Calculated properties

With r2SCAN on HSE06 geometries, we obtain for the boron–carbon complex (B_Si–Cᵢ) in diamond cubic Si (charge 0, spin 1/2, about C2v symmetry, nucleus: Si with 4 Si at 2.35 to 2.36 Å, 5.41 Å from the atom with the most spin, mean of 4 alike) (remark: the isotropic part lacks core polarization) a ²⁹Si isotropic hf coupling (Axx + Ayy + Azz)/3 of -12.2 MHz and an axial component b of the ²⁹Si hyperfine tensor (A∥ = a + 2b) of -1.03 MHz.